Q: What does r²SCAN give for Ho2SiO4Te (Pbcm)?
A: The bulk modulus B is 125 GPa.

Task: estimate the r²SCAN result for Ag2S (P2_12_12_1).
Answer: bulk modulus B 60 GPa

Task: estimate the r²SCAN result for Re3Ni2Ir (Pmma).
Answer: bulk modulus B 343 GPa

Q: What does r²SCAN give for Ni7Pd (Fm-3m)?
A: The bulk modulus B is 194 GPa.

Q: What does r²SCAN give for BaNi2(AsO4)2 (R-3)?
A: The bulk modulus B is 70 GPa.

Q: What does r2SCAN+rVV10 give for Sn2SbTe (R-3m)?
A: The bulk modulus B is 33 GPa.

Q: What does r²SCAN give for Y6Pd16Si7 (Fm-3m)?
A: The bulk modulus B is 147 GPa.

Q: What does r²SCAN give for CeBiHf6Si8O32 (Cm)?
A: The bulk modulus B is 213 GPa.

Task: estimate the r2SCAN+rVV10 result for RuSbI (P2_13).
Answer: bulk modulus B 103 GPa

Task: estimate the r2SCAN+rVV10 result for HfNb3Se2 (C2/m).
Answer: bulk modulus B 121 GPa

Q: What does r2SCAN+rVV10 give for InCl (I-42m)?
A: The bulk modulus B is 18 GPa.

Task: estimate the r2SCAN+rVV10 result for ZnSnBiSb (R3m).
Answer: bulk modulus B 45 GPa